We ran MACE-MPA-0 (machine-learned potential) on tetragonal UPdAs2 in P4/nmm and found that its formation energy is -0.6 eV/atom.
When monoclinic C4H6N6S3 in C2/c is calculated with r2SCAN+rVV10, the formation energy is 0.0 eV/atom.
We ran rSCAN on orthorhombic TlAuS2 in Cmcm (remark: doubtful: it includes the strain energy of another functional's geometry) and found that its formation energy is -0.2 eV/atom.
We ran MS1 on monoclinic ordered CaAlSi0.5Ge0.5O4F in C2 and found that its formation energy is -3.1 eV/atom.
When Sc4Ag2LiAl in R-3m is calculated with MS-PBEl (remark: doubtful: it includes the strain energy of another functional's geometry), the formation energy is -0.3 eV/atom.
When monoclinic Nb2MoTe6 in C2/m is calculated with LDA (remark: doubtful: it includes the strain energy of another functional's geometry), the formation energy is -0.3 eV/atom.
When tetragonal Pb6CdSe7 in I4/mmm is calculated with PET-OMat-S (machine-learned potential), the formation energy is -0.5 eV/atom.
We ran PET-OMat-S (machine-learned potential) on hexagonal Cu9InSn2 in P-6m2 and found that its formation energy is 0.3 eV/atom.
We ran HSE06 on orthorhombic V11Fe in Immm (remark: doubtful: it includes the strain energy of another functional's geometry) and found that its formation energy is 0.0 eV/atom.
We ran r2SCAN+D3(BJ) on rhombohedral Al7P5Sb2 in R3m (remark: doubtful: it includes the strain energy of another functional's geometry) and found that its formation energy is -0.5 eV/atom.
We ran r2SCAN+rVV10 on Zr2TiS2Se4 in P-3m1 and found that its formation energy is -1.5 eV/atom.
When Ag2CoNiAl4 in P4mm is calculated with rVV10 (remark: doubtful: it includes the strain energy of another functional's geometry), the formation energy is -0.3 eV/atom.
When cubic K3AsS4 in I-43m is calculated with HSE06, the formation energy is -1.0 eV/atom.
When monoclinic NiAgCu6 in P2/m is calculated with r2SCAN+rVV10, the formation energy is 0.1 eV/atom.
When Al4NP2As in Pmm2 is calculated with HSE06 (remark: doubtful: it includes the strain energy of another functional's geometry), the formation energy is -0.7 eV/atom.
We ran r²SCAN on monoclinic Pd3AuZn in C2/c and found that its formation energy is -0.3 eV/atom.
We ran MS-PBEl on orthorhombic Ti4Mn3Ru in Pmmm and found that its formation energy is -0.4 eV/atom.
When Nb4SiC5 in R3m is calculated with r2SCAN+rVV10, the formation energy is 0.4 eV/atom.
When rhombohedral Hf2Mn3Fe in R-3m is calculated with r²SCAN (remark: doubtful: it includes the strain energy of another functional's geometry), the formation energy is -0.1 eV/atom.
When tetragonal La5Zn2Sn in I4/mcm is calculated with r²SCAN, the formation energy is -0.4 eV/atom.
When TiMo3Si2C6 in P3m1 is calculated with r²SCAN, the formation energy is 0.1 eV/atom.
When trigonal Ba2CaS3 in P-3m1 is calculated with HSE06, the formation energy is -2.3 eV/atom.
When orthorhombic Ta3W2Mo in Cmmm is calculated with optB88-vdW (remark: doubtful: it includes the strain energy of another functional's geometry), the formation energy is -0.1 eV/atom.
When In2AsSb in R3m is calculated with LAK (remark: doubtful: it includes the strain energy of another functional's geometry), the formation energy is -0.4 eV/atom.
We ran PBEsol on orthorhombic Au2Ag6Bi in Immm and found that its formation energy is 0.0 eV/atom.
We ran PBEsol on Pd8Zn2Bi in C2/m and found that its formation energy is -0.3 eV/atom.
We ran SCAN+rVV10 on triclinic Cs2PbO2 in P-1 (remark: doubtful: it includes the strain energy of another functional's geometry) and found that its formation energy is -1.4 eV/atom.
When Mn2Co3Al in Cmmm is calculated with r²SCAN (remark: doubtful: it includes the strain energy of another functional's geometry), the formation energy is -0.3 eV/atom.
When tetragonal Zr4WMn5 in P4/mmm is calculated with optPBE-vdW (remark: doubtful: it includes the strain energy of another functional's geometry), the formation energy is -0.1 eV/atom.
We ran optB88-vdW on WNi in Pmma and found that its formation energy is 0.0 eV/atom.
When tetragonal Sc5RuAg4 in P4/mmm is calculated with optB86b-vdW (remark: doubtful: it includes the strain energy of another functional's geometry), the formation energy is -0.4 eV/atom.
When orthorhombic BiInO3 in Pnma is calculated with r²SCAN, the formation energy is -1.6 eV/atom.